| Formula | Symmetry | Case | Theory | Remark | Result |
|---|---|---|---|---|---|
| adsorbate-free β-Si$_{3}$N$_{4}$(0001) | - | N atom (in C6H18N3Si; bonded to 2 C and Si) of reacted SiH(NMe2)3 (split into C6H18N3Si (on N and Si) and H (on N)), areal coverage of 0.67 per square nanometer | r2SCAN on r2SCAN+rVV10 geometries | the surface is metastable, as it has a lower form; other products may be lower | atoms-in-molecules (AIM) charge on N in the ground state -1.50 e; Q$_{Bader}$ of N (final state, incl. core-hole charge) -1.31 e; gain in QTAIM electron population of the adsorbate due to the core hole (exaggerates the charge transfer) 0.22 |
| hydroxyl-covered monoclinic ZrO$_{2}$(001) with a bridging OH density of 7.5 × 10¹⁴ cm⁻² | - | N atom (in C9H24N3Zr; bonded to 2 C and Zr; one of 2 alike) of the adsorbed product of the step O-H* + Zr(NEtMe)4 → O-Zr(NEtMe)3* + HNEtMe, areal coverage of 0.93 per square nanometer | r2SCAN on r2SCAN+rVV10 geometries | the product may have lower forms | atoms-in-molecules (AIM) charge on N in the ground state -1.28 e; Q$_{Bader}$ of N (final state, incl. core-hole charge) -1.20 e; gain in QTAIM electron population of the adsorbate due to the core hole (exaggerates the charge transfer) 0.18; difference between the highest and lowest initial-state N 1s shifts of like atoms 0.07 eV |
| sinoite (disilicon dinitride oxide) | - | Sc dopant on a Si site, charge -1, atom: N with 2 Si at 1.66 Å and 1 Sc at 2.00 Å, 2.0 Å from the defect | r²SCAN | - | QTAIM atomic charge of N in the ground state -2.18 e; defect-induced change in the Bader charge on nitrogen 0.13 e |
| a-InGaZnO$_{4}$ (6.9 OH/nm²) | - | N atom (bonded to 3 C, and to Zn of the surface) of intact adsorbed (3-dimethylaminopropyl)dimethylindium, areal coverage of 0.86 per square nanometer | r2SCAN on r2SCAN+rVV10 geometries | one small patch, and a learned potential made the glass; the surface is metastable, as it has a lower form; partly dissociated, with a bond stretched by over 18%; a bond of the surface opens | atoms-in-molecules (AIM) charge on N in the ground state -1.10 e; Q$_{Bader}$ of N (final state, incl. core-hole charge) -1.13 e; gain in QTAIM electron population of the adsorbate due to the core hole (exaggerates the charge transfer) 0.17 |
| adsorbate-free W(110) | - | N atom (bonded to C and N, and to 2 W of the surface) of intact adsorbed benzotriazole, areal coverage of 0.88 per square nanometer | r2SCAN on r2SCAN+rVV10 geometries | - | atoms-in-molecules (AIM) charge on N in the ground state -0.88 e; Q$_{Bader}$ of N (final state, incl. core-hole charge) -0.92 e; gain in QTAIM electron population of the adsorbate due to the core hole (exaggerates the charge transfer) 0.83 |
| h-boron nitride | P6$_{3}$/mmc | complex of an Al dopant on a B site and a N-on-B antisite, at the experimental lattice parameters, charge state +2 | r²SCAN | - | net atomic charge from Bader analysis for one N atom 1.0 Å from the center of the defect -1.02 e; Bader charge on a single N atom at 1.8 Å from the defect centre, the lower of 2 distinct values there -2.21 e; partial charge q from Bader analysis of one N atom 1.8 Å away from the defect center, the higher in signed value of 2 types there 0.07 e; net atomic charge from Bader analysis for one N atom 2.2 Å from the center of the defect -1.13 e; net atomic charge from Bader analysis for one B atom 2.2 Å from the center of the defect 2.21 e; net atomic charge from Bader analysis for one B atom 2.3 Å from the center of the defect 2.21 e |
| NH$_{2}$/H-terminated AlN(10$\bar{1}$0) (one NH$_{2}$ on each top-layer Al, one H on each top-layer N) | - | N atom (in H7N3Ta; bonded to 3 H and Ta) of the adsorbed product of the step N-H* + N-Ta(NH2)4* → (N)2Ta(NH2)3* + NH3 (earlier: TaCl5 binds at N-H and loses Cl as HCl, then NH3 replaces the grafted group's Cl with NH2, releasing HCl (four times)), areal coverage of 1.08 per square nanometer | r2SCAN on r2SCAN+rVV10 geometries | one NH2 had gained or lost an atom beforehand, which the equation doesn't show; the product may have lower forms | atoms-in-molecules (AIM) charge on N in the ground state -1.25 e; Q$_{Bader}$ of N (final state, incl. core-hole charge) -1.26 e; gain in QTAIM electron population of the adsorbate due to the core hole (exaggerates the charge transfer) 0.22 |
| low-cristobalite SiO$_{2}$ (101) facet terminated by single silanols at 4.9/nm² | - | N atom (in C4H11N2Sb; bonded to 2 C and Sb) of the adsorbed product of the step O-Sb(NMe2)2* + H → O-Sb(NMe2)(NMeCH2)* + H2 (earlier: Sb(NMe2)3 binds at O-H and loses NMe2 as HNMe2), areal coverage of 0.61 per square nanometer | r2SCAN on r2SCAN+rVV10 geometries | the product may have lower forms | atoms-in-molecules (AIM) charge on N in the ground state -1.39 e |
| 4H-silicon carbide | - | complex of a C-on-Si antisite and a N dopant on a C site, 4H polytype, charge -1, on the Si site with 4 C at 1.88 to 1.89 Å and the C site with 4 Si at 1.88 to 1.90 Å, atom: N with 3 Si at 1.77 Å, part of the defect | r²SCAN | - | QTAIM atomic charge of N in the ground state -2.27 e |
| zincblende gallium arsenide | - | complex of a Ga-on-As antisite and a N dopant on an As site, charge -2, atom: N with 4 Ga at 2.03 to 2.12 Å, part of the defect | r²SCAN | - | QTAIM atomic charge of N in the ground state -1.35 e |
| bare GaN(10-10) | - | N atom (bonded to 2 C and Si, and to Ga of the surface) of intact adsorbed SiMe3(NMe2), coverage 1.01 per nm² | r2SCAN on r2SCAN+rVV10 geometries | at best metastable, as a reacted form is lower | atoms-in-molecules (AIM) charge on N in the ground state -1.45 e; Q$_{Bader}$ of N (final state, incl. core-hole charge) -1.29 e; gain in QTAIM electron population of the adsorbate due to the core hole (exaggerates the charge transfer) 0.22 |
| 1 ML H(fcc)/Ru(0001) | - | N atom (bonded to H, C and Si; one of 2 alike) of intact adsorbed SiH2(NHtBu)2, areal coverage of 0.63 per square nanometer | r2SCAN on r2SCAN+rVV10 geometries | at best metastable, as a reacted form is lower | atoms-in-molecules (AIM) charge on N in the ground state -1.56 e; Q$_{Bader}$ of N (final state, incl. core-hole charge) -1.38 e; gain in QTAIM electron population of the adsorbate due to the core hole (exaggerates the charge transfer) 0.55; difference between the highest and lowest initial-state N 1s shifts of like atoms 0.28 eV |